With DFT (PBEsol), we obtain for Pb2FeNbO6 [P4/mmm, no. 123] (under biaxial strain of +1.5% in the (100) plane) a total magnetic moment per atom of 0.37 Bohr magnetons per atom.
Calculations on TiNiAl2 [I4/mmm, no. 139] (uniaxial [001] strain of +1.5%) with r2SCAN meta-GGA yield a total magnetic moment per atom of 0.48 Bohr magnetons per atom.
Calculations on Ti2Cr2FeSb2 [I4/m, no. 87] with DFT (PBE) yield a total magnetic moment per atom of 0.49 Bohr magnetons per atom.
With DFT (PBE), we obtain for Li4MoFe3P4 [Amm2] (-2% biaxial strain in the (100) plane) a total magnetic moment per atom of 0.25 Bohr magnetons per atom.
Calculations on Cu2ZnSnO4 [P-3m1] (+2.25% biaxial strain in the (0001) plane) with DFT-LDA yield a total magnetic moment per atom of 0.00 Bohr magnetons per atom.
Calculations on FeSbO4 [F222, no. 22] (under biaxial strain of +1.6% in the (100) plane) with PBE+U yield a total magnetic moment per atom of 0.00 Bohr magnetons per atom.
Calculations on Ca2FeNbO6 [P4/mmm, no. 123] with DFT (PBEsol) yield a total magnetic moment per atom of 0.26 Bohr magnetons per atom.
With DFT (PBE), we obtain for Ni2Si [Fm-3m, no. 225] (fixed Pd2Si cell) a total magnetic moment per atom of 0.00 Bohr magnetons per atom.